- Cr2O3F (space group Cc): r2SCAN+U+rVV10 enthalpy of formation -2.37 eV atom⁻¹
- double perovskite CoNbO6Sr2 (space group Fm-3m): DFT (r2SCAN) enthalpy of formation -2.77 eV atom⁻¹
- BaCd2CoO5 (space group I4/mcm): DFT (r2SCAN) enthalpy of formation -1.50 eV atom⁻¹
- P2Sn2Sr (space group P-3m1): DFT (r2SCAN) enthalpy of formation -0.57 eV atom⁻¹